crystal	symmetry	system	functional	mean nearest-neighbour (NN) spacing [angstrom]	distance between the top and bottom atomic planes of the slab [angstrom]	shortest nearest-neighbor distance [angstrom]
K2GeF6	P-3m1	(10-10) surface, 4.9 Å film	PBEsol	2.013	2.921	1.804